Simulation summary

- YAlIn2N4 (space group Cmmm, no. 65): LDA (remark: doubtful: it includes the strain energy of another functional's geometry) YAl3N4–YIn3N4 mixing energy (Cmmm endmembers as reference) 29.00 meV/atom